{"compound": "clean tungsten (110) surface", "system": "reaction AlMe3 → AlMe2* + Me* (AlMe3 = trimethylaluminium) at a full inhibitor layer of butanethiol (bound by BuSH → C4H9S* + ½ H2; 6.1 per nm²), A = 1.48 nm² per cell", "method": "r2SCAN+rVV10", "remark": "not checked against measurements; the inhibitors move aside, over an unknown barrier", "final-state energy with products adsorbed, relative to reactants at infinite separation [eV]": 1.82}
{"compound": "m-HfO2(-111) with surface hydroxyls present as bridging OH (2.3 nm⁻²) and terminal OH (2.3 nm⁻²)", "system": "reaction Ru(tmm)(CO)3 → Ru(tmm)(CO)2* + CO (Ru(tmm)(CO)3 = tricarbonyl(trimethylenemethane)ruthenium) at a full inhibitor layer of (dimethylamino)trimethylsilane (bound by SiMe3(NMe2) + H* → SiC3H9* + C2H7N; 3.1 per nm²), A = 1.31 nm² per cell", "method": "HSE06-D3(BJ)//r2SCAN+rVV10", "remark": "not checked against measurements; from a constrained structure, not a true saddle", "saddle-point energy relative to the isolated reactants [eV]": 4.35, "ΔE‡ (from the adsorbed state) [eV]": 4.82, "transition-state energy difference between the inhibited and uninhibited surfaces (inhibited − uninhibited, each at its best site) [eV]": 3.74}
{"compound": "clean ruthenium (0001) surface", "system": "reaction [C3H5O]* + Ru(tmm)(CO)3 → [C3H5O]Ru(tmm)(CO)2* + CO (Ru(tmm)(CO)3 = tricarbonyl(trimethylenemethane)ruthenium) at a full inhibitor layer of acetone (bound by acetone → C3H5O* + ½ H2; 4.4 per nm²), less one molecule per cell,, cell footprint 1.57 nm², gas pressure set to 10 Pa", "method": "transition-state theory on r2SCAN+rVV10", "remark": "not checked against measurements; a lower path may exist; a product has no bond to the surface, and might desorb; from a constrained structure, not a true saddle; the product can fall back, so it assumes a further step that takes 1 s; the top may be a constrained point on the way into the layer; with estimated vibrations", "log10 of the net rate per site in s⁻¹ at 150 °C, ignoring competing reactions": -10.5, "log10 of the net rate per site in s⁻¹ at 250 °C, ignoring competing reactions": -11.1, "log10 of the net rate per site in s⁻¹ at 350 °C, ignoring competing reactions": -9.7}
{"compound": "amorphous SiO2 with 4.1 OH per nm²", "system": "reaction O-H* + Si(NCO)4 → O-Si(NCO)3* + HNCO at a full inhibitor layer of (dimethylamino)trimethylsilane (bound by SiMe3(NMe2) + H* → SiC3H9* + C2H7N; 2.8 per nm²), 1.45 nm² cell, gas at 10 Pa", "method": "transition-state theory on optB88-vdW//r2SCAN+rVV10", "remark": "not checked against measurements; one patch of a glass that a learned potential made; the slab has a lower form; with estimated vibrations", "log10 of the rate constant from the adsorbed state in s⁻¹ at 250 °C": -14.5}
{"compound": "clean TiN (100) facet", "system": "dicarbonyl(methylcyclopentadienyl)(nitrosyl)molybdenum adsorbed on a full inhibitor layer of butanethiol (bound by BuSH → C4H9S* + ½ H2; 5.6 per nm²), cell footprint 1.78 nm², gas pressure set to 10 Pa", "method": "transition-state theory on optB88-vdW//r2SCAN+rVV10", "remark": "not checked against measurements; the reference layer relaxed to a lower form; with estimated vibrations", "log10 of the equilibrium fractional coverage by the intact molecule at 250 °C, ignoring reactions": -9.1}
{"compound": "clean copper (111) surface", "system": "reaction CCTBA → Co2(CO)5(C6H10)* + CO* (CCTBA = dicobalt hexacarbonyl tert-butylacetylene) at a full inhibitor layer of aniline (bound by aniline → C6H6N* + ½ H2; 5.4 per nm²), less one molecule per cell,, cell footprint 1.48 nm², gas pressure set to 10 Pa", "method": "transition-state theory on r2SCAN+rVV10", "remark": "not checked against measurements; a higher saddle may lie on the way; a product has no bond to the surface, and might desorb; a surface atom is drawn up, over an unknown barrier; an unconfirmed saddle; with estimated vibrations", "log10 kr (reverse reaction, kr in s⁻¹) at 250 °C": 2.9}